Task: estimate the r²SCAN with half a core hole result for an O atom (neighbours In at 2.16 Å (which has 5 O), Zn at 2.18 Å (4 O), In at 2.24 Å (5 O), In at 2.26 Å (6 O)) in low-density non-crystalline InGaZnO<sub>4</sub> (mass density 4.75 g/cm³) (1 eV broadening applied, energies calibrated with the experimental ZnO peak, for defect-free quenched realization 1 after reorganising to a lower-energy structure) (remark: such values missed their lab check; a learned potential made the glass).
Answer: oxygen K-edge photoabsorption onset (defined by σ reaching 0.25 Mb) 530.98 eV, normalized first moment of the O K-edge XAS spectrum over 528–548 eV 538.20 eV, oxygen K-edge absorption peak energy (1st of 3 peaks) 532.6 eV, photon energy of O K-edge absorption peak 2 of 3 538.1 eV and energy of the 3rd of 3 peaks in the O K-edge XAS spectrum 543.7 eV